Calculations on ordered Rb₀.₅Li₀.₅TaO₃ (Fm3̄m, No. 225) (at a pressure of 2.5 GPa) with HSE06@PBE yield a theoretical band gap of 4.02 eV.